Calculated properties

Al5InN2As4 [P3m1] | DFT (r2SCAN) | R at 589 nm 24.84 % | n at 589 nm 2.974 | extinction coefficient κ (λ = 589 nm) 0.182 | n at 193 nm 1.911 | extinction coefficient κ (λ = 193 nm) 2.582
Hf7Si [I4/mmm] | DFT (r2SCAN) | R at 589 nm 54.07 % | n at 589 nm 2.713 | n at 193 nm 1.356 | extinction coefficient κ (λ = 193 nm) 2.280
Ti3Ta5 [P4/mmm] | DFT (PBEsol) | R at 589 nm 46.23 % | n at 589 nm 2.158 | n at 193 nm 0.955 | extinction coefficient κ (λ = 193 nm) 2.675
tetragonal perovskite strontium stannate, -1.2% uniaxial strain along [110] | HSE06+BSE | R at 589 nm 11.61 % | n at 589 nm 2.034
cubic AuSbAs [P2_13], at 2 GPa | DFT (r2SCAN) | R at 589 nm 58.90 % | n at 589 nm 3.838 | extinction coefficient κ (λ = 589 nm) 3.734 | n at 193 nm 1.185 | extinction coefficient κ (λ = 193 nm) 2.051
InSbSeTe2 [R3m], at 6 GPa | r2SCAN+D3(BJ) | R at 589 nm 53.78 % | n at 589 nm 4.402 | extinction coefficient κ (λ = 589 nm) 2.986 | n at 193 nm 1.380 | extinction coefficient κ (λ = 193 nm) 1.827
orthorhombic RuNiCu5Al intermetallic [Pmm2] | LAK | R at 589 nm 61.22 % | n at 589 nm 3.192 | extinction coefficient κ (λ = 589 nm) 3.918 | n at 193 nm 1.450 | extinction coefficient κ (λ = 193 nm) 1.913
ε-tungsten semicarbide, +2% biaxial strain in the (11-20) plane | DFT (PBEsol) (remark: doubtful: two programs disagree under PBEsol) | R at 589 nm 49.25 % | extinction coefficient κ (λ = 589 nm) 2.734 | extinction coefficient κ (λ = 193 nm) 2.158
YCuO3 [R-3c] | DFT (PBEsol) (remark: doubtful: two programs disagree under PBEsol) | R at 589 nm 34.69 % | extinction coefficient κ (λ = 589 nm) 1.799
tetragonal CuAl3In2Se8 (copper aluminum indium selenide) [P-4] | GW (G0W0 from HSE06) | R at 589 nm 21.77 % | n at 589 nm 2.747 | extinction coefficient κ (λ = 589 nm) 0.073 | n at 193 nm 2.777 | extinction coefficient κ (λ = 193 nm) 1.539
hexagonal Cu10AlPt intermetallic [P-62m], on the lattice of Cu10AlIn | DFT (r2SCAN) | R at 589 nm 68.94 % | extinction coefficient κ (λ = 589 nm) 3.840 | n at 193 nm 1.185 | extinction coefficient κ (λ = 193 nm) 1.650
D022 niobium trialuminide | LAK | R at 589 nm 52.43 % | n at 589 nm 4.715 | extinction coefficient κ (λ = 589 nm) 2.644 | n at 193 nm 1.576 | extinction coefficient κ (λ = 193 nm) 3.391
trigonal Hg2ZnSeTe2 [P3m1], at 6 GPa | PBEsol+D3(BJ) | R at 589 nm 35.28 % | n at 589 nm 3.583 | n at 193 nm 1.504 | extinction coefficient κ (λ = 193 nm) 2.325
hexagonal Mg2Cu3Ge (magnesium copper germanide) [P6_3/mmc] | DFT (PBEsol) | R at 589 nm 66.86 % | n at 589 nm 3.376 | extinction coefficient κ (λ = 589 nm) 4.648 | n at 193 nm 0.836 | extinction coefficient κ (λ = 193 nm) 1.907
tetragonal Mn3AuN (manganese gold nitride) [P-4m2], -3% biaxial strain in the (110) plane | DFT (r2SCAN) | R at 589 nm 45.51 % | n at 589 nm 2.709 | extinction coefficient κ (λ = 589 nm) 2.475 | n at 193 nm 1.702 | extinction coefficient κ (λ = 193 nm) 1.829
trigonal W3NbAl2N2 (tungsten niobium aluminum nitride) [P3m1], on the lattice of Ti3NbAl2N2 | DFT (r2SCAN) | R at 589 nm 55.13 % | n at 589 nm 2.692 | extinction coefficient κ (λ = 589 nm) 3.220 | n at 193 nm 2.369 | extinction coefficient κ (λ = 193 nm) 2.268
tetragonal MgCuSTe [P4/mmm], at 1.5 GPa | MS-B86bl (remark: doubtful) | R at 589 nm 15.18 %
MgHg3STe3 [Pmm2] | SOGGA | R at 589 nm 36.80 % | n at 589 nm 3.437 | extinction coefficient κ (λ = 589 nm) 1.437 | n at 193 nm 1.477 | extinction coefficient κ (λ = 193 nm) 2.105
triclinic MgSb4O8 [P-1] | HSE06+BSE | R at 589 nm 21.09 % | n at 589 nm 2.699
trigonal W3MoMn8 intermetallic [P3m1] | DFT (PBEsol) (remark: doubtful: two programs disagree under PBEsol) | R at 589 nm 63.58 % | extinction coefficient κ (λ = 589 nm) 4.192 | extinction coefficient κ (λ = 193 nm) 2.745
tetragonal yttrium diselenide (YSe2) [P4_2/mnm] | DFT (PBEsol) | R at 589 nm 7.435 % | n at 589 nm 1.687 | extinction coefficient κ (λ = 589 nm) 0.264 | n at 193 nm 2.094 | extinction coefficient κ (λ = 193 nm) 1.279
NiAs-type scandium monotelluride, -1.5% biaxial strain in the (10-10) plane, other dimensions held | DFT (PBEsol) | R at 589 nm 30.78 % | n at 589 nm 2.188 | extinction coefficient κ (λ = 589 nm) 1.575 | n at 193 nm 1.793 | extinction coefficient κ (λ = 193 nm) 2.293
cubic TiIr intermetallic [Pm-3m], at 12 GPa | DFT (LDA) | R at 589 nm 45.91 % | n at 589 nm 3.766 | extinction coefficient κ (λ = 589 nm) 2.266 | n at 193 nm 1.135 | extinction coefficient κ (λ = 193 nm) 2.615
orthorhombic InAl3N2As2 [Cmm2] | DFT (r2SCAN) (remark: doubtful: it relaxed to a cell whose proportions differ from the given one's by over 8%) | R at 589 nm 20.87 % | n at 589 nm 2.626 | extinction coefficient κ (λ = 589 nm) 0.355 | n at 193 nm 2.221 | extinction coefficient κ (λ = 193 nm) 2.206
YMn2O6 [P-31m] | DFT (r2SCAN) (remark: doubtful: two programs disagree under PBEsol) | R at 589 nm 18.01 % | n at 589 nm 2.465 | extinction coefficient κ (λ = 589 nm) 0.139 | extinction coefficient κ (λ = 193 nm) 1.262
Cu2MgSiSSe3 [Cm] | LC-ωPBE | R at 589 nm 11.73 % | n at 589 nm 2.042 | extinction coefficient κ (λ = 589 nm) 0.000 | n at 193 nm 2.410 | extinction coefficient κ (λ = 193 nm) 0.000
Cu4Se3 [I41/amd] | DFT (r2SCAN) | R at 589 nm 25.38 % | n at 589 nm 1.857 | extinction coefficient κ (λ = 589 nm) 1.339 | n at 193 nm 1.782 | extinction coefficient κ (λ = 193 nm) 1.291
tetragonal Zr2WSi2 (zirconium tungsten silicide) [P4/mbm], +0.8% biaxial strain in the (001) plane | LAK | R at 589 nm 49.65 % | n at 589 nm 3.457 | extinction coefficient κ (λ = 589 nm) 2.757 | n at 193 nm 2.285 | extinction coefficient κ (λ = 193 nm) 2.030
TaCoSi [P-42m] | DFT (PBEsol) | R at 589 nm 49.54 % | n at 589 nm 4.879 | extinction coefficient κ (λ = 589 nm) 2.028 | extinction coefficient κ (λ = 193 nm) 2.890
orthorhombic Ga3Al3N5P [Pmm2], -1.5% uniaxial strain along [010] | TPSS | R at 589 nm 18.45 % | n at 589 nm 2.502 | extinction coefficient κ (λ = 589 nm) 0.096 | n at 193 nm 2.494 | extinction coefficient κ (λ = 193 nm) 1.922
cubic perovskite CaVO3 | DFT (PBEsol) (remark: doubtful) | R at 589 nm 6.125 % | n at 589 nm 1.649 | extinction coefficient κ (λ = 589 nm) 0.095 | n at 193 nm 2.194 | extinction coefficient κ (λ = 193 nm) 0.955
hexagonal Hf6Bi2P (hafnium bismuth phosphide) [P-62m] | DFT (r2SCAN) | R at 589 nm 58.09 % | extinction coefficient κ (λ = 589 nm) 3.617 | n at 193 nm 1.916 | extinction coefficient κ (λ = 193 nm) 2.108